DFT results

| Crystal | Symmetry | System | Functional | Calculated band gap [eV] |
|---|---|---|---|---|
| ordered ScSbSe₀.₅Te₂.₅ | Pm | - | PBE | 0.83 |
| PbSnO₂ | P4mm | +2.4% isotropic strain within the (001) plane | HSE06@PBE | 1.53 |